{"compound": "amorphous Al₂O₃ bearing 7.2 fluorine atoms per square nanometer", "system": "surface F atom (bonded to 2 Al; 0.2 Å above the adsorbate-free surface's top heavy atom) beside reacted BCl3 (split into BCl2 (on O) and Cl (on Al)), θ = 0.90 nm⁻²", "method": "r2SCAN+rVV10", "remark": "one small patch, and a learned potential made the glass; the surface is metastable, as it has a lower form; other products may be lower", "minimum F–Al bond length [Å]": 1.81, "largest bond length d(F–Al) [Å]": 1.90}